Simulation summary

the reaction N2* → 2 N* on Ir(211) was studied in optB88-vdW//rev-vdW-DF2 (remark: not checked against measurements), where its reaction energy (each species adsorbed separately) equals -0.25 eV.